Computed values

1. clean (100) surface of TiN, reaction Ru(PhEt)(Et-chd) → Ru(PhEt)* + Et-chd* (Ru(PhEt)(Et-chd) = (1-ethyl-1,4-cyclohexadiene)(ethylbenzene)ruthenium) at a full inhibitor layer of 3-hexyne (bound by hexyne → C6H9* + ½ H2; 2.8 per nm²), less one molecule per cell,, 1.78 nm² cell: r2SCAN+rVV10 (remark: not checked against measurements; a spectator ligand has slipped on or left its metal; from a constrained structure, not a true saddle) energy of the transition state with respect to the separated reactants 1.20 eV, activation barrier relative to the adsorbed state 2.24 eV, TS energy on the inhibited surface relative to that on the uninhibited surface, each at its best site 1.09 eV
2. IrAl (space group Pm-3m), interstitial Al, Al-Al dumbbell on Al's site, oriented about ⟨01-1⟩: PBEsol + dilute-defect thermodynamics with r2SCAN vibrations (remark: not checked against measurements; pairs of vacancies form at almost no cost in this crystal) log10 of the equilibrium defect concentration per lattice site at 400 °C in the stoichiometric crystal -59.9, lg cd at thermal equilibrium, 400 °C, +0.2 at.% Al off stoichiometry, cd per lattice site -59.2, lg cd at thermal equilibrium, 400 °C, +0.2 at.% Ir off stoichiometry, cd per lattice site -60.6
3. perovskite SrTiO3 with 1 Ga and 1 Ta both substituting for Ti per 8 formula units, lowest arrangement found, stress-free, space group R-3, pseudocubic axes a ≤ b ≤ c, single domain at 0 K and fixed strain: LDA (remark: the same calculation in r2SCAN+rVV10 missed its lab check; a very soft mode makes the permittivity uncertain along one axis; functionals disagree over twofold along one direction; functionals disagree on whether it's polar; omits the quantum motion that keeps real SrTiO3 non-polar) smallest principal value of the zero-frequency dielectric tensor 310, intermediate principal value of the static permittivity tensor 310, largest principal component of the total (electronic + ionic) static dielectric tensor 1040
4. [Sc(H2O)7]3+ cation in aqueous media, capped octahedral, singlet: ωB97M-V/SMD//B3LYP-D4 with 12 explicit outer waters mean IAO-derived total charge carried by the outer-shell waters 0.90 e
5. InAl7N8 (space group Cm), Ni on In's site, an ordered alloy: r2SCAN number of unpaired electrons in the +2 charge state 1, number of unpaired electrons in the +1 charge state 2, number of unpaired electrons in the 0 charge state 3, number of unpaired electrons in the -1 charge state 2, on-site magnetic moment of Ni in the +2 charge state, integrated over the PAW sphere 0.69 μB, on-site magnetic moment of Ni in the +1 charge state, integrated over the PAW sphere 1.29 μB
6. bare, unpassivated NiSi(010) (space group No. 62, Pnma setting, b shortest), I atom (bonded to Si of the surface) of reacted HI (split into I (on Si) and H (on Si)), coverage 0.89 per nm²: PBEsol ΔSCF on r2SCAN+rVV10 geometries (remark: its lab check passed, but had no case like this; the thin slab distorts; the surface is metastable, as it has a lower form; other products may be lower) I 3d5/2 binding energy (referenced to the Fermi level, calibrated to one measured line) 619.24 eV
7. gaseous CoCl2(PMe3), name: dichloro(trimethylphosphine)cobalt: ωB97X-D3(BJ) Hirshfeld charge on Co 0.27 e, Hirshfeld (stockholder) charge of each Cl atom -0.32 e, Hirshfeld charge on the trimethylphosphine ligand 0.37 e, Hirshfeld Nα − Nβ for the Co atom 2.62, lowest integrated spin density on a single Cl atom (Hirshfeld partitioning) 0.12, maximum Hirshfeld Nα − Nβ on one Cl atom 0.14
8. adsorbed SiCl2N(CH3)2 on Co/Si-terminated CoSi(100): r2SCAN+rVV10//rev-vdW-DF2 (remark: the same calculation in rev-vdW-DF2 missed its lab check; the slab's lower magnetic state isn't used) formation energy, gas references CH4, NH3, SiH4, HCl and H2 -2.33 eV
9. zincblende GaAs (space group F-43m), B–vacancy defect pair (B_{Ga}–Vac_{As}), in its lowest form at each charge: HSE06 change in charged-state formation energy at EF = VBM, q = +1, hydrostatic ΔV/V = -1.5% -170 meV, change in charged-state formation energy at EF = VBM, q = +1, hydrostatic ΔV/V = +1.5% 150 meV, ΔEf at -2% biaxial strain in the (001) plane, lowest-energy defect orientation, q = +1, EF = E_VBM -335 meV, ΔEf at +2% biaxial strain in the (001) plane, lowest-energy defect orientation, q = +1, EF = E_VBM 282 meV, ΔE_form (-1% strain, uniaxial stress ∥ [110], q = +1, EF at VBM, most stable orientation) -117 meV, ΔE_form (+1% strain, uniaxial stress ∥ [110], q = +1, EF at VBM, most stable orientation) 31 meV
10. gaseous NiCl2(thf)⁺, in loosely held pieces, cation of: dichloro(tetrahydrofuran)nickel: ωB97M-V//ωB97X-D3(BJ) (remark: DFT may falsely share the charge between the ion's pieces) 2S+1 (ground state) 2
11. amorphous In-Ga-Zn oxide (In:Ga:Zn = 1:1:4), O atom (bonded to 1 In, 1 Ga and 1 Zn; to 1 In, 1 Ga and 2 Zn without the defect; 3.06 Å from the defect) at an O vacancy (charge +2; the missing O was bonded to 1 In and 3 Zn; nearest metals Zn at 1.9 Å, Zn at 2.1 Å, In at 2.2 Å, Zn at 2.5 Å and Zn at 3.6 Å): HSE06 on r2SCAN geometries (remark: such values missed their lab check; a learned potential made the glass) ¹⁷O C_Q 3.76 MHz
12. free-standing (001) slab of tetragonal (P42/nmc) ZrO2 with 8 cation layers, indexed on a 3.6 × 3.6 × 5.2 Å cell, with 2 H2O taken up on each face per 26 Å² cell: r2SCAN+rVV10 (remark: not checked against measurements; it may have no barrier to the lower form; only metastable) ⟨M–O⟩ bond length of 4-coordinated surface O atoms 2.22 Å, mean QTAIM charge of surface O with 4 nearest-neighbour cations -1.34 e, ⟨M–OH⟩ bond length for surface OH shared by 2 metal centers 2.22 Å, average Bader charge per surface OH group with 2 cation neighbors -0.68 e
13. oxygen vacancy near the Al2SiO5/GaN(0001) interface, 5.0 Å into the amorphous Al2SiO5 from interface 1, the Ga face, (0001), of GaN against Al2SiO5, total charge +1, reaction: H in the O vacancy → the vacancy + H on a nearby anion: HSE06 + transition-state theory with a kT/h prefactor (remark: one path at one site in one model; the products have a lower arrangement; not checked against measurements) log10 of the ZPE-corrected reverse rate constant in s⁻¹ at 125 °C 7.5, log10 of the ZPE-corrected reverse rate constant in s⁻¹ at 400 °C 10.0
14. Cu_4 on bare Ge(100)-p(2×2) featuring buckled surface dimers, no passivation, lowest heaped or upright form: r2SCAN+rVV10 (remark: may include a change of the surface itself; an atom lies within the surface) minimum Cu-Cu interatomic distance in the cluster 2.42 Å, nearest-neighbour distance to surface Ge 2.34 Å, Q_Bader of the cluster 0.30 e, Hirshfeld-partitioned net spin moment on the supported cluster 0.0 μB, binding energy of the cluster to the surface, relative to the free cluster in the same frozen geometry (positive if bound) 8.43 eV
15. reaction Ru(C2H5)Cp(CO)2* → Ru(CH3CH)Cp(CO)2* + H* on Ru(0001) precovered with 3.1 C2H5 per nm², 1.59 nm² cell: harmonic transition-state theory on RPBE//rev-vdW-DF2 (remark: the barrier may be too high, as the path starts above the reactants' lowest state; may be too fast, as any rise to the separated fragments isn't counted) log10 of the reactive sticking coefficient at 300 °C, neglecting site blocking by the layer -14.5
16. freestanding (010)-oriented Hf0.5Zr0.5O2 thin film 2 cation layers thick, cut from the ferroelectric orthorhombic Pca2_1 phase, polar axis c, Hf and Zr in alternate planes, in-plane lattice relaxed, with areas as cut, bare: r2SCAN on r2SCAN+rVV10 geometries (remark: not checked against measurements) total energy of the corresponding bulk phase relative to the bulk m-phase (P21/c) 54.6 meV per cation
17. amorphous phase of In-Ga-Zn-O with 2:1:1 cation stoichiometry, nearest metal to an H on metal at an O vacancy holding one H (charge -1; with two electrons trapped on metals): r2SCAN (remark: such values missed their lab check, which had only other elements; a learned potential made the glass; most sites may ionize in a larger cell; some sites include a lasting rearrangement of the glass; most sites are probably less stable than at charge +1) site-averaged magnitude of C_Q for ¹¹⁵In (4 sites with In in that position) 314 MHz, unsigned quadrupolar coupling C_Q of the ¹¹⁵In nucleus, lowest value among 4 sites where the species is In 155 MHz, largest ¹¹⁵In NMR quadrupolar coupling magnitude C_Q among 4 sites where the atom in question is indium 416 MHz, standard deviation (1σ) of the magnitude of the ¹¹⁵In quadrupolar coupling constant C_Q over 4 In sites 121 MHz
18. fluorite CaF2, B-for-Ca substitution (B_{Ca}): r2SCAN dNN(B–F) at q = +1 1.42 Å, magnitude of the B displacement from its lattice site for defect charge +1 0.03 Å, dNN(B–F) at q = -1 1.30 Å, magnitude of the B displacement from its lattice site for defect charge -1 1.29 Å, dNN(B–F) at q = -2 1.32 Å, magnitude of the B displacement from its lattice site for defect charge -2 1.46 Å
19. V-Al compound VAl3 (space group I4/mmm), (211)-oriented surface, outer planes as cut: Al/V/Al/Al at depths of 0.0/0.4/0.8/1.2 Å, axes: 3.8 × 3.8 × 8.3 Å: RPBE//rev-vdW-DF2 (remark: not checked against measurements) surface energy per unit area (at mid-range chemical potentials) 1.88 J m⁻²
20. N(CH3)2 on Ni-terminated delta-Ni2Si(100), cell setting b < a < c, 1.05 nm² cell: optB88-vdW//rev-vdW-DF2 (remark: not checked against measurements; a forced packing, past saturation) average formation energy per adsorbate at a coverage of 6.7 nm⁻², relative to gas-phase CH4, NH3 and H2 2.05 eV
21. GeSi3 (space group P-4m2), Ta interstitial (Ta_{i}), an ordered alloy, in the growth that favours it most, with chemical potentials relative to the elements of -1.38 eV for Ta: r2SCAN with HSE06 band edges (remark: a lower state may be missing; not checked against measurements) formation energy at the VBM for charge state +1 4.02 eV, formation energy at the VBM for charge state 0 4.53 eV, formation energy at the VBM for charge state -1 5.53 eV, defect formation energy E^f for a mid-gap Fermi level 4.48 eV
22. interstitial H near the interface of amorphous Al2O3 on amorphous SiO2, 1.5 Å into the amorphous SiO2 from interface 2, bonded to 1 O at charge +1, bonded to 1 Al at charge -1: HISS (remark: one site in one model; its depth differs with its charge; the same calculation in HSE06 missed its lab check) +1/-1 trap level above the valence band edge of amorphous Al2O3 4.51 eV
23. β-Ga2O3 (space group C2/m), In-for-Ga substitution (In_{Ga}), octahedral Ga site, neutral, 1e20 defects/cm³: r2SCAN + T-matrix and Boltzmann transport (remark: this method missed its lab check; the longest shear waves are probably too slow) ⟨τph-def⁻¹⟩ at 1 THz (IFC perturbation only) 0.064 ns⁻¹
24. gas-phase dissociative electron attachment e⁻ + TiCl3(StBu) → TiCl3 + StBu⁻: ωB97M-V//ωB97X-D3(BJ) (remark: not checked against measurements; far from the other functionals) thermochemical onset at 0 K 0.45 eV